LiScSe2 (P-3m1) by PET-OMAD-S (machine-learned potential) => mean atomic volume 20 A^3/atom
InGaPAs (R3m, no. 160), -1.5% biaxial strain parallel to (0001) by CHGNet 0.3.0 (machine-learned potential) => mean atomic volume 24 A^3/atom
ZnVF6 (R-3m, no. 166) by r²SCAN (remark: without LO-TO splitting) => highest Γ-point phonon frequency 644 cm-1
MgHfAg4 (Cmmm, no. 65), under an applied pressure of 6 GPa by HSE => mean density of states in a window of roughly ±0.2 eV centred on E_F 0.312 states/eV per atom
ZrMoSe3Te (P3m1, no. 156), [1-100], [0001] shear strain component = +1.5% by PBEsol+DMFT => computed E_g 0.0 eV
Li3H3I2ClBr3 (Cm, no. 8) by r²SCAN => total (electronic + ionic) dielectric constant 5
Li3MoO3F3 (R3), -2% biaxial strain in the (0001) plane by r²SCAN => computed direct gap E_g,dir 4.612 eV
BaCdCu2Zn (F222, no. 22) by r²SCAN => mean density of states in a window of roughly ±0.4 eV centred on E_F 0.514 states/eV per atom
CsMgCuSe2 (Cmme) by DD-r²SCANH => computed direct gap E_g,dir 4.051 eV
LiS8 (P-1, no. 2), under an applied pressure of 6 GPa by optB88-vdW => lowest zone-center optical phonon frequency (negative if imaginary) 82.10 cm-1
MnBi2 (Pnnm, no. 58) by vdW-DF2 (remark: not the ground state; doubtful: it relaxed to a cell whose proportions differ from the given one's by over 8%) => computed E_g 0.0 eV
VP (P-6m2) by PBEsol+DMFT => highest long-lived on-site d-electron moment in the paramagnetic (PM) phase 0.120 μ_B, largest equal-time local magnetic moment of any d shell 1.837 μ_B, quasiparticle mass enhancement 1.231
SrLa2Hg3 (P4/mmm, no. 123), [100], [001] shear strain component = +3% by PBEsol+D3(BJ) => mean density of states in a window of roughly ±0.2 eV centred on E_F 0.966 states/eV per atom, E(ε) − E(0) 2.456 meV/atom, shear stress σ_s 0.935 GPa
Sr3Hf2TiPt6 (Cmmm) by rev-vdW-DF2 (remark: doubtful: it includes the strain energy of another functional's geometry) => mixing energy relative to SrHfPt2 and SrTiPt2 in the P4/mmm structure 3.578 meV/atom
SnGe5Se5Te (P3m1) by PET-OMat-S (machine-learned potential) (remark: without LO-TO splitting) => highest Γ-point phonon frequency 203 cm-1
Cu2HgIn2SeS4 (Cm, no. 8) by LDA (remark: doubtful: it includes the strain energy of another functional's geometry) => formation enthalpy -0.5 eV per atom
LaInS2 (R-3m) by HSE => computed direct gap E_g,dir 0.617 eV, harmonic average of the effective mass of holes over crystal directions 0.400 m_0
InB3Sb2As2 (Amm2, no. 38), -1.5% biaxial strain parallel to (001) by PBEsol+D3(BJ) => mean density of states in a window of roughly ±0.2 eV centred on E_F 0.191 states/eV per atom
Ti5Ir (Cmmm, no. 65) by optB86b-vdW => computed E_g 0.0 eV
Ca4MgZnP2As2 (Cm) by M11 => computed E_g 6.2 eV
Eu4STe3 (C2/m) by r²SCAN => mean density of states in a window of roughly ±0.2 eV centred on E_F 1.374 states/eV per atom, spin polarization near the Fermi level 99.79 %, largest on-site spin moment 6.907 μ_B
VSe (P63/mmc, no. 194), [0001] axis strained uniaxially by -1% by r²SCAN (remark: not the ground state) => mean density of states in a window of roughly ±0.2 eV centred on E_F 0.114 states/eV per atom, spin polarization near the Fermi level 26.78 %, largest on-site spin moment 2.707 μ_B, E(ε) − E(0) 0.681 meV/atom, uniaxial normal stress (compression negative) -1.052 GPa
ZrAuGa2 (P4/mmm, no. 123), under an applied pressure of 1.5 GPa by PET-MAD-S 1.6 (machine-learned potential) (remark: without LO-TO splitting) => highest Γ-point phonon frequency 235 cm-1
HfZr3Pd2 (P4mm, no. 99) by vdW-DF-cx => mean density of states in a window of roughly ±0.2 eV centred on E_F 0.665 states/eV per atom
Z-phase TaCrN (P4/nmm, no. 129) by r²SCAN => mean atomic volume 11 A^3/atom
Ca5OSe4 (I-4m2) by optB86b-vdW (remark: doubtful) => harmonic average of the effective mass of holes over crystal directions 2.924 m_0
Hg5Se2Te3 (R3m, no. 160), [1-100] axis strained uniaxially by +1.5% by GGA-PBEsol (remark: without LO-TO splitting) => highest Γ-point phonon frequency 164 cm-1
Cd4ZnTe5 (R3m, no. 160) by r²SCAN => mean atomic volume 34 A^3/atom
V2S3 (R-3c, no. 167), under an applied pressure of 4 GPa by LDA => mean density of states in a window of roughly ±0.2 eV centred on E_F 0.398 states/eV per atom
Ag4Li2InGa (P4/mmm, no. 123) by GGA-PBEsol (remark: without LO-TO splitting) => highest Γ-point phonon frequency 358 cm-1
ZrNi2Sb (P63/mmc, no. 194) by r²SCAN => mean density of states in a window of roughly ±0.2 eV centred on E_F 0.713 states/eV per atom
Fe2Pd2Al (R-3m, no. 166) by PBEsol+SOC => mean density of states in a window of roughly ±0.2 eV centred on E_F 0.827 states/eV per atom, largest on-site spin moment 2.718 μ_B, maximum on-site orbital magnetic moment (absolute value) 0.057 μ_B